Calculated properties

Crystal; Symmetry; System; Method; Remark; Result
BaAgSF; P4/nmm, tetragonal; -; HSE06; -; theoretical smallest direct band-gap energy Eg,dir 2.52 eV
Ti2Fe3OsSi2; R3m, rhombohedral; (01-12) slab, no spin; r²SCAN; may be polar; surface energy σ 3.3 J m⁻²